At the optB88-vdW//rev-vdW-DF2 level, the reaction Ru(PhEt)(chd)* → Ru(chd)* + PhEt* on Ru(10-15) (PhEt: ethylbenzene, chd: 1,3-cyclohexadiene) (remark: this method puts whole depositions too far uphill; a bond is so stretched that an adsorbate may be little more than its pieces) shows an energy of reaction with all species adsorbed separately of -0.58 eV.

At the rev-vdW-DF2 level, surface decomposition of MoOCl2* to MoCl2* + O* on the Si termination of tetragonal-phase MoSi2(112) (remark: this method puts whole depositions too far uphill) shows an energy of reaction with all species adsorbed separately of -0.62 eV.

At the r2SCAN+rVV10 level, the reaction O-H* + MoCl5 → O-MoCl4* + HCl at a full inhibitor layer of aniline (bound by aniline + OH* → C6H6N* + H2O; 2.7 per nm²), less one molecule per cell, on native oxide of molybdenum, modeled as amorphous MoO3 with 4.1 OH per nm² (1.46 nm² surface unit cell) (remark: not checked against measurements; one patch of a glass that a learned potential made) shows a ΔE, separated reactants → adsorbed products of -1.22 eV.

At the optB88-vdW//rev-vdW-DF2 level, the dissociation of adsorbed Zn(C2H5)Cl into adsorbed Zn(C2H5) and Cl on Ir(111) (remark: this method puts whole depositions too far uphill; a bond is so stretched that an adsorbate may be little more than its pieces) shows an energy of reaction with all species adsorbed separately of -0.13 eV.

At the RPBE//rev-vdW-DF2 level, the dissociation of adsorbed CH3CHCH2 into adsorbed CH3CHCH and H on Ni(111) (remark: not checked against measurements) shows an energy of reaction with all species adsorbed separately of 0.00 eV.

At the rev-vdW-DF2 level, Rh–O bond scission of RhO* to Rh* + O* over Rh(111) (remark: this method puts whole depositions too far uphill) shows an energy of reaction with all species adsorbed separately of -0.28 eV.

According to rev-vdW-DF2, the reaction MoHCp(CO)3* + H* → MoCp(CO)3* + H2* on Mo(110) (remark: this method puts whole depositions too far uphill) has an energy of reaction with all species adsorbed separately of -0.08 eV.

According to optB88-vdW//rev-vdW-DF2, Pt(PF3)4 dissociation into Pt(PF3)3 and PF3 on the Si-terminated (011) surface of PtSi (lattice axes b < a < c) (remark: this method puts whole depositions too far uphill) has an energy of reaction with all species adsorbed separately of -0.74 eV.

At the optB88-vdW//rev-vdW-DF2 level, the reaction SiCl2CH2CHCH2* → CH2CHCH2* + SiCl2* on Ni-terminated δ-Ni2Si(100) (axes b < a < c) (remark: not checked against measurements) shows an energy of reaction with all species adsorbed separately of 0.40 eV.

According to rev-vdW-DF2, Al(C2H5)2F(a) → Al(C2H5)F(a) + C2H5(a) at the Al-terminated RuAl(100) surface (remark: this method puts whole depositions too far uphill) has an energy of reaction with all species adsorbed separately of 0.42 eV.

According to optB88-vdW//rev-vdW-DF2, Al–Cl bond scission on Al-terminated θ-CuAl2(001) (Al(CH3CH(CH2)CH3)2Cl* → Al(CH3CH(CH2)CH3)2* + Cl*) (remark: this method puts whole depositions too far uphill) has an energy of reaction with all species adsorbed separately of 0.23 eV.

According to HSE06-D3(BJ)//r2SCAN+rVV10, the reaction O-H* + AlMe3 → O-AlMe2* + CH4 (first ligand exchange) on anatase TiO2(001) ALD starting surface with 4.7 terminal hydroxyls (OH) per nm² (surface cell area 1.28 nm²) (remark: not checked against measurements; other bonds change too) has a reaction energy from separated reactants to separated products of -2.53 eV and a reaction energy to the adsorbed product state, referenced to the separated reactants, before desorption of -2.35 eV.

At the optB88-vdW//rev-vdW-DF2 level, the reaction WO(C2H5)Cl3* → WOCl3* + C2H5* on W(110) (remark: this method puts whole depositions too far uphill) shows an energy of reaction with all species adsorbed separately of -0.97 eV.

According to ωB97M-V//r2SCAN+rVV10, the reaction O-[C5H13O2Si]* + Hf(OtBu)4 → O-Hf(OtBu)3* + [C5H13O2Si]OtBu (Hf(OtBu)4 = tetrakis(tert-butoxo)hafnium) at a full inhibitor layer of trimethoxy(propyl)silane (bound by Si(nPr)(OMe)3 + H* → SiC5H13O2* + CH4O; 2.8 per nm²), less one molecule per cell, on amorphous SiO2 with 4.1 OH per nm² (1.45 nm² cell) (remark: not checked against measurements; one patch of a glass that a learned potential made; the slab has a lower form) has a ΔE, separated reactants → adsorbed products of -0.06 eV.

According to rev-vdW-DF2, SiH3N(C(CH3)(NCH3))(CH3)* → Me-amd* + SiH3* on the Cu(111) surface (Me-amd: N,N'-dimethylacetamidinate) (remark: not checked against measurements) has an energy of reaction with all species adsorbed separately of -0.13 eV.

At the r2SCAN+rVV10//rev-vdW-DF2 level, the reaction Ir(acac)2* → Ir(CH3C(O)CHC(CH2)O)(acac)* + H* on Al/Ir-terminated IrAl(110) (acac: acetylacetonate) (remark: this method puts whole depositions too far uphill) shows an energy of reaction with all species adsorbed separately of -0.71 eV.

At the r2SCAN+rVV10//rev-vdW-DF2 level, the reaction Al(N(CH3)2)(C2H5)2* → Al(N(CH3)2)(C2H5)* + C2H5* on Al/Sc-terminated Al3Sc(111) (remark: this method puts whole depositions too far uphill) shows an energy of reaction with all species adsorbed separately of -0.22 eV.

According to r2SCAN+rVV10, the reaction N-H* + Hf(MeCp)2Me(OMe) → N-Hf(MeCp)2Me* + MeOH (Hf(MeCp)2Me(OMe) = methoxo(methyl)bis(methylcyclopentadienyl)hafnium) on amorphous Si3N4 with 4.3 NH2 and 4.3 NH per nm² (1.16 nm² cell) (remark: not checked against measurements; its edge-sharing tetrahedra may be unusually reactive; one patch of a glass that a learned potential made; the slab has a lower form) has a ΔE, separated reactants → adsorbed products of -0.44 eV, a reaction energy from the separated reactants to the separated products of -0.12 eV and a desorption energy of the gaseous by-product of 0.32 eV.

According to optB88-vdW//rev-vdW-DF2, the reaction MoO(OH)* → MoO2* + H* on Mo/N-terminated β-Mo2N(001) (remark: this method puts whole depositions too far uphill) has an energy of reaction with all species adsorbed separately of -0.47 eV.

At the rev-vdW-DF2//r2SCAN+rVV10 level, the ligand transfer F* + Al(CH3)3 → CH3* + AlF(CH3)2, which hands CH3 to a top Al atom (originally bonded to 3 O and 3 F) on fluorinated α-Al2O3 (0001) surface with an F coverage of 15.3 nm⁻² (surface unit cell of 1.37 nm²) (remark: not checked against measurements; a surface atom is also pulled from its site) shows a reaction energy to the adsorbed products, referenced to the separated reactants, excluding desorption of 0.21 eV.

According to optB88-vdW//rev-vdW-DF2, the reaction CCHCHC* → CCHCC* + H* on Co(0001) (remark: not checked against measurements) has an energy of reaction with all species adsorbed separately of 0.45 eV.

At the r2SCAN+rVV10 level, the etch step XeF2(g) → 2 F (each on 1 Ti) + Xe (on 1 Ti) (XeF2 breaking its Xe-F bond) on bare C54-TiSi2(001) (surface unit cell of 1.57 nm²) (remark: not checked against measurements; the surface is metastable, as it has a lower form) shows a reaction energy referenced to the separated reactants of -8.53 eV.

At the PBE0-D3(BJ) on r2SCAN+rVV10 geometries level, the reaction Si-C + HF → Si-F + H-C of one molecule with one Si-C bond in hydrogenated amorphous SiCN with 39 atomic percent hydrogen (simulated as Si36N22C28H54) (single 1.87 Å bond chosen for low E_TS, 4 C around the attacked Si, 1 H and 3 Si around the leaving C, whose other bonds make 85°, 104° and 123° with this one) (remark: the same calculation in r2SCAN+rVV10 missed its lab check on reaction energies; the glass is a bond-switching model) shows an E(product) − E(empty glass) − E(free molecule) of -1.44 eV.

According to rev-vdW-DF2//r2SCAN+rVV10, the etch step HF(g) → F (on 2 Sr) + H (on 1 OH) (HF splitting its H-F bond, starting over Sr and O) on hydroxylated tetragonal SrTiO3(001), SrO-ended, with 3.3 OH that bridge two Sr and 3.3 lattice OH per nm² (surface unit cell of 1.21 nm²) (remark: not checked against measurements; the surface is metastable, as it has a lower form) has a reaction energy referenced to the separated reactants of -1.31 eV and a ΔE_rxn for the same dissociation from isolated reactants to the lowest-energy product located (not necessarily the bonding shown in the equation) of -1.74 eV.

According to rev-vdW-DF2, the dissociation step *Co(CO)3(NO) → *Co(CO)3 + *NO on the (110) facet of CoAl terminated by both Al and Co (remark: this method puts whole depositions too far uphill) has an energy of reaction with all species adsorbed separately of -0.86 eV.

At the r2SCAN+rVV10 level, the reaction Sb (second layer) + Si (top layer) → Sb (top layer) + Si (second layer) (direct exchange between the top two layers; the two bonded atoms swap places directly, with no adatom or vacancy to help) on 2×1-reconstructed clean Si(001) surface at −3.0% biaxial in-plane strain (surface cell area 2.22 nm²) (remark: not checked against measurements) shows an energy of the products relative to the reactants of -1.35 eV.

At the optB88-vdW//r2SCAN+rVV10 level, the reaction O-H* + Hf(NMe2)4 → O-Hf(NMe2)3* + HNMe2 (Hf(NMe2)4 = tetrakis(dimethylamido)hafnium) at a full inhibitor layer of hexanethiol (bound by HexSH + OH* → C6H13S* + H2O; 4.2 per nm²), less one molecule per cell, on amorphous HfO2 with 6.7 OH per 100 Å² of surface (1.19 nm² surface unit cell) (remark: not checked against measurements; one patch of a glass that a learned potential made; the separated products may be too high) shows a reaction energy from the separated reactants to the separated products of -0.23 eV.

According to rev-vdW-DF2//r2SCAN+rVV10, the reaction SiH4(g) → SiH3* + H* (dissociative adsorption; SiH3 goes to the In adatom and H to the In rest atom) at an adatom and the nearest rest atom (bare In and bare In) on clean InN(0001) 2x2, In adatom model (surface cell area 1.30 nm²) (remark: not checked against measurements; its electronic state is in doubt; other bonds change too) has an energy of reaction, from isolated reactants to product of -0.55 eV.

According to RPBE//rev-vdW-DF2, the reaction CoH(PF3)2* → Co(PF3)2* + H* on Co/Si-terminated CoSi(100) (remark: this method puts whole depositions too far uphill; a bond is so stretched that an adsorbate may be little more than its pieces) has an energy of reaction with all species adsorbed separately of 0.08 eV.

According to r2SCAN on r2SCAN+rVV10 geometries, the reaction Si-CH3 + H2S → Si-SH + CH4 of one molecule with one Si-CH3 bond in methyl-terminated OSG (SiCOH) with Me/Si ≈ 0.67 (Si27C18O45H54 cell) (a single 1.84 Å bond, picked for its low TS energy, between the attacked Si (bound to 3 O, 1 C) and the leaving C (bound to 3 H, 1 Si, angles to the bond 109°, 112°, 112°)) (remark: the same calculation in r2SCAN+rVV10 missed its lab check on reaction energies; the glass is a bond-switching model) has a reaction energy ΔE (from the isolated molecule and bare glass, byproduct released as gas, negative if favorable) of -0.69 eV.

According to r2SCAN+rVV10//rev-vdW-DF2, the reaction Ti(N(CH3)2)2CpN* → Ti(N(CH3)2)CpN* + N(CH3)2* on N/Ti-terminated TiN(100) (remark: this method puts whole depositions too far uphill) has an energy of reaction with all species adsorbed separately of -0.52 eV.

According to rev-vdW-DF2//r2SCAN+rVV10, the reaction CH3* + H* → CH4(g) (recombinative desorption) at two neighbouring rebonded atoms at a step's foot (Ge-CH3 and Ge-H) on otherwise chlorine-terminated Si(001) 2x1 surface with rebonded SB-type steps (surface cell area 4.73 nm²) (remark: not checked against measurements; a state with two lone dangling bonds may have a lower, spin-polarized form) has a reaction energy ΔE_r to the isolated products of 1.28 eV, a ΔE_rxn (adsorbed products, before desorption) of 0.94 eV and a desorption energy of the gaseous product of 0.34 eV.